transition-state theory on optB88-vdW//r2SCAN+rVV10 predicts that HfCl4 adsorbed on a full inhibitor layer of 1,2,4-triazole (bound by triazole + OH* → C2H2N3* + H2O; 3.4 per nm²), less one molecule per cell, on amorphous SiO2 with 4.1×10¹⁴ OH/cm² (1.45 nm² cell, gas at 10 Pa) (remark: not checked against measurements; one patch of a glass that a learned potential made; the slab has a lower form; with estimated vibrations) has a common logarithm of the fraction of sites occupied by the intact molecule at equilibrium at 250 °C, disregarding reactions of 0.0. transition-state theory on r2SCAN+rVV10 gives butanethiol adsorbed on amorphous Si3N4 with F and NH surface densities of 4.3 and 4.3 nm⁻², respectively (1.16 nm² cell, gas at 10 Pa) (remark: not checked against measurements; one patch of a glass that a learned potential made; the slab has a lower form) a common logarithm of the fraction of sites occupied by the intact molecule at equilibrium at 250 °C, disregarding reactions of -6.7. transition-state theory on optB88-vdW//r2SCAN+rVV10 predicts that bis(diethylamino)silane adsorbed on a full inhibitor layer of butanethiol (bound by BuSH → C4H9* + S* + ½ H2; 2.7 per nm²), less one molecule per cell, on bare W(110) surface (1.48 nm² cell, gas at 10 Pa) (remark: not checked against measurements; with estimated vibrations) has a common logarithm of the fraction of sites occupied by the intact molecule at equilibrium at 250 °C, disregarding reactions of 0.0. transition-state theory on r2SCAN+rVV10 gives MoCl5 adsorbed on a full inhibitor layer of aniline (bound by aniline → C6H6N* + ½ H2; 1.9 per nm²), less one molecule per cell, on bare Ru(0001) surface (1.57 nm² cell, gas at 10 Pa) (remark: not checked against measurements; with estimated vibrations) a common logarithm of the fraction of sites occupied by the intact molecule at equilibrium at 400 °C, disregarding reactions of 0.0.